crystal & system & method & remark & result \\
\hline
monolayer of SnSe2 atop a polar Ga2Se3 monolayer isostructural with α-In2Se3 & 1×1 on 1×1 supercell, polar layer strained to match, polarization pointing away from SnSe2, which sits on the sixfold-coordinated side & optB86b-vdW & not checked against measurements & valence band offset (SnSe2's edge minus the polar layer's) 0.166 eV; valence band edge of SnSe2 relative to the vacuum below the polar layer -4.995 eV; conduction band offset (SnSe2's edge minus the polar layer's) -0.048 eV; conduction band edge of SnSe2 relative to the vacuum below the polar layer -4.265 eV \\
Sb interstitial in a-SiO2 & q = +2, EF = Eg/2 above the VBM, average of the lowest-energy sites of all cells & r²SCAN+rVV10 on r²SCAN geometries & not checked against measurements; a learned potential made the glass & solution energy (against bulk Sb) 4.56 eV; solution energy (against a free Sb atom) 1.77 eV \\
reaction W(C6H6)2* → W(cyclo[CCHCHCHCHCH])(C6H6)* + H* on Si-terminated tetragonal WSi2(112) & - & RPBE//rev-vdW-DF2 & the barrier may be too low, as DFT didn't follow the whole path; the barrier may be far too high, as the path may not begin at the reactant's lowest pose; no saddle, as the path falls straight to the products & energy of the proposed path's top above the adsorbed reactant 0.28 eV; energy of the proposed path's top relative to the gas-phase reactant 0.34 eV \\
CH2CHCHCH2* on Ir(211) & - & optB88-vdW//rev-vdW-DF2 & the same calculation in rev-vdW-DF2 missed its lab check on binding energies & harmonic free energy of adsorption at 10 Pa (200 °C) -1.89 eV; harmonic free energy of adsorption at 10 Pa (300 °C) -1.60 eV; harmonic free energy of adsorption at 10 Pa (400 °C) -1.32 eV \\
amorphous SiO2 with 4.1 OH/nm² & reaction BuCCH → C6H10(HO)* (in which the surface's Si-O bond parts, with what it took from the surface in brackets; BuCCH = 1-hexyne), lateral cell area: 1.45 nm² & optB88-vdW//r²SCAN+rVV10 & r2SCAN+rVV10 missed its lab check on barriers; one patch of a glass that a learned potential made; the slab has a lower form & activation barrier (from the adsorbed state) 2.40 eV; transition-state energy (relative to the separated reactants) 1.26 eV \\
gas-phase dissociation SnMe2Br → SnMeBr + CH3 & - & ωB97M-V//ωB97X-D3(BJ) & not checked against measurements & bond dissociation energy at 0 K 1.39 eV \\
the gas-phase dissociative electron attachment e⁻ + InH3(OMe2) → InH2(OMe2)⁻ (as loosely held pieces) + H & - & PBE0-D3(BJ)//ωB97X-D3(BJ) & not checked against measurements & thermochemical threshold energy at 0 K 1.90 eV \\
bare Co(0001) & reaction [C6H5N]H* + Hf(NMe2)4 → [C6H5N]Hf(NMe2)3* + HNMe2 (Hf(NMe2)4 = tetrakis(dimethylamido)hafnium) at a full inhibitor layer of aniline (bound by aniline → C6H6N* + ½ H2; 2.0 per nm²), less one molecule per cell,, 1.47 nm² cell, gas at 10 Pa & transition-state theory on r²SCAN+rVV10 & not checked against measurements; with estimated vibrations & Arrhenius activation energy of the reaction from the adsorbed state (250 °C) 0.43 eV; log10 of the prefactor of the reaction from the adsorbed state in s⁻¹ (250 °C) 9.9; log10 of the rate constant of the reaction from the adsorbed state in s⁻¹ (250 °C) 5.8; log10 of the reverse rate constant in s⁻¹ (250 °C) 4.6; Arrhenius activation energy of desorption of the gaseous product (250 °C) 0.48 eV; log10 of the prefactor of desorption of the gaseous product in s⁻¹ (250 °C) 16.8 \\
amorphous In-Ga-Zn oxide (In:Ga:Zn = 1:1:2) & O atom (bonded to 1 In, 1 Ga and 1 Zn; 3.74 Å from the defect) at interstitial H (charge -1; as a hydroxyl; nearest metals Ga at 2.3 Å, Zn at 2.4 Å, Zn at 2.5 Å, Ga at 2.6 Å and In at 2.8 Å) & HSE06 on r²SCAN geometries & such values missed their lab check; a learned potential made the glass; metals trap two of the electrons, and in HSE06 such forms are almost never as stable as charge +1; includes a lasting rearrangement of the glass & quadrupole coupling C_Q of ¹⁷O 6.01 MHz \\
(2×1)-reconstructed Si0.5Ge0.5(100) surface with each dimer atom terminated by one chlorine atom & etch step (*GeCl)(*Si)2SiCl + HCl(g) → (*Si)2SiCl2 + *GeHCl (HCl breaking the Si-Ge dimer bond), initial d(Si–Cl) = 2.05 Å, d(Si–Si) = 2.34 and 2.36 Å, d(Si–Ge) = 2.47 Å at the reacting Si, 2.47 Å bond cleaved, 1.22 nm² supercell & transition-state theory on HSE06-D3(BJ)//r²SCAN+rVV10 & r2SCAN+rVV10 missed its lab check on barriers; one random arrangement of the alloy & log10 of the rate of crossing the barrier in s⁻¹ (from the gas at 1 Torr, per free site, 25 °C) -23.2; log10 of the rate of crossing the barrier in s⁻¹ (from the gas at 1 Torr, per free site, 250 °C) -12.0; log10 of the rate of crossing the barrier in s⁻¹ (from the gas at 1 Torr, per free site, 600 °C) -5.8; log10 of the rate constant of crossing the barrier in s⁻¹ (from the adsorbed state, 25 °C) -16.8; log10 of the rate constant of crossing the barrier in s⁻¹ (from the adsorbed state, 250 °C) -4.6 \\
amorphous Si3N4 surface with 4.3 NH2 nm⁻² and 4.3 NH nm⁻² & trichloro(propyl)silane adsorbed, lateral cell area: 1.16 nm² & transition-state theory on HSE06-D3(BJ)//r²SCAN+rVV10 & not checked against measurements; one patch of a glass that a learned potential made; the slab has a lower form & Arrhenius activation energy of molecular desorption (250 °C) 0.73 eV; log10 of the rate constant of molecular desorption in s⁻¹ (150 °C) 8.8; log10 of the rate constant of molecular desorption in s⁻¹ (250 °C) 10.4; log10 of the rate constant of molecular desorption in s⁻¹ (350 °C) 11.6; log10 of the rate constant of molecular desorption in s⁻¹ (450 °C) 12.3 \\
Al + In system (two neutral atoms in free space) & head-on approach along the lowest potential curve found, at the stated c.m. energy & scalar-relativistic PBE0 & not checked against measurements & distance of closest approach (at 1000 eV) 0.531 Å; distance of closest approach (at 3000 eV) 0.3599 Å \\